Calculations on an O atom (bonded to 1 In and 4 Zn; 3.81 Å from the defect) at an O vacancy holding two H (charge +2; as one H on metal and a hydroxyl; the missing O was bonded to 3 In; nearest metals In at 2.1 Å, In at 2.2 Å, In at 2.9 Å, Zn at 3.5 Å and In at 3.6 Å) in amorphous InZnO_x (In/Zn = 1/5) with r²SCAN (remark: not checked against measurements; a learned potential made the glass; without the cell's charged background, about 0.2 eV higher per unit of positive charge; with the core hole its sign may differ) yield an initial-state O 1s core-level binding energy shift relative to the O average in the defect-free film of 0.62 eV and a change in the atom's initial-state O 1s binding energy on introducing the defect of 0.26 eV.
With r²SCAN, we obtain for an O atom (bonded to 3 In; 2.74 Å from the defect) at an O vacancy holding one H (charge +1; as H on metal; the missing O was bonded to 3 In; nearest metals In at 1.8 Å, In at 2.1 Å, In at 3.5 Å, In at 3.6 Å and In at 3.6 Å) in amorphous InZnO_x (In/Zn = 2/1) (remark: not checked against measurements; a learned potential made the glass; includes a lasting rearrangement of the glass; without the cell's charged background, about 0.2 eV higher per unit of positive charge; with the core hole its sign may differ) an initial-state O 1s core-level binding energy shift relative to the O average in the defect-free film of 0.10 eV and a change in the atom's initial-state O 1s binding energy on introducing the defect of 0.30 eV.